Computed values

crystal  space group  method  result
Ba2SrCaTi4O12  I4mm, No. 107  SevenNet-0 (machine-learned potential)  V/N 12.9 Å³/atom
MgNiSi  P4/nmm, No. 129  r²SCAN  density of electronic states g(E) within roughly 0.2 eV on either side of the Fermi level 0.492 states/eV per atom